Simulation summary

pseudomorphic Mo overlayer on Ta(110) / RPBE (remark: the same calculation in r2SCAN+rVV10 missed its lab check on wetting) / wetting energy per atom for monolayer 1 (relative to unstrained bulk metal, negative if wetting is favorable) 0.06 eV / layer-resolved formation energy per atom, ML 2, relative to unstrained bulk metal 0.08 eV / layer-resolved formation energy per atom, ML 3, relative to unstrained bulk metal 0.09 eV / surface energy change Δγ at 1 ML, with the film metal referenced to its bulk 0.12 J/m^2 / per-atom atomization energy of the first adsorbed monolayer, to free atoms and the bare substrate 5.59 eV / energy change per atom on swapping the first monolayer with the substrate's outermost layer -0.16 eV